First-principles data

Crystal & Method & Remark & Dissociation energy at 0 K [eV] \\
\hline
gas-phase dissociation As(NMe2)3⁺ → As(NMe2)2 + NMe2⁺ (rearranged) & ωB97M-V//ωB97X-D3(BJ) & not checked against measurements & 0.93 \\
gas-phase dissociation GaCpMe2⁻ → GaMe2⁻ + Cp & ωB97M-V//ωB97X-D3(BJ) & not checked against measurements & 2.05 \\
gas-phase dissociation SbCl2(OSiMe3)⁻ → SbCl(OSiMe3)⁻ + Cl & ωB97M-V//ωB97X-D3(BJ) & not checked against measurements & 3.56 \\
the gas-phase dissociation CoCp(CO)(SMe2)⁻ (in loosely held pieces) → Co(CO)(SMe2) + Cp⁻ & ωB97M-V//ωB97X-D3(BJ) & not checked against measurements; the double hybrid and the other functionals disagree; spin-contaminated & 1.85 \\
gas-phase dissociation SbH2(OtBu)⁻ → SbH2⁻ + OtBu & ωB97M-V//ωB97X-D3(BJ) & not checked against measurements & 1.47 \\
gas-phase dissociation MgCp2(OH2)⁺ → MgCp2 + H2O⁺ & ωB97M-V//ωB97X-D3(BJ) & not checked against measurements & 5.45 \\
gas-phase dissociation NbCl5(OMe2)⁻ → NbCl4(OMe2)⁻ + Cl & ωB97M-V//ωB97X-D3(BJ) & not checked against measurements; far from the other functionals & 3.52 \\
gas-phase dissociation TeH(OtBu)⁻ → Te(OtBu) + H⁻ & ωB97M-V//ωB97X-D3(BJ) & not checked against measurements & 2.57 \\